First-principles data

| crystal | symmetry | functional | remark | result |
|---|---|---|---|---|
| Ni2PtCoAl8 | C2/m | PBEsol | - | bulk modulus 130 GPa |
| NaIF2 | P63/mmc | LDA | without LO-TO splitting | top optical phonon 490 cm-1 |